compound	space group	system	theory	calculated VBM–CBM gap [eV]
ordered Sn₀.₂₅Si₀.₇₅S₂	C2	under +5.4% shear between [010] and [001]	PW91	2.21
HfW₃S₄O₄	Cmmm	-	r2SCAN+rVV10	0.00